Formula	System	Method	Result
transition state for formation of In(SiCl3)F2 and HF from InF3 and SiHCl3 by homogeneous vapor-phase silylation	singlet PES	ωB97X-D3(BJ)	In-F distance (breaking bond) 2.16 Å; In-F Mayer bond order (breaking bond) 0.38; H-Si distance (breaking bond) 1.92 Å; H-Si Mayer bond order (breaking bond) 0.40; In-Si distance (forming bond) 2.87 Å; In-Si Mayer bond order (forming bond) 0.31
product-side complex on the gas-phase ligand-exchange pathway from RhF6 + In(CH3)3 to Rh(CH3)F5 + In(CH3)2F	2S + 1 = 4	ωB97X-D3(BJ)	In-F distance (bond that the reaction forms) 1.95 Å; In-F Mayer bond order (bond that the reaction forms) 0.84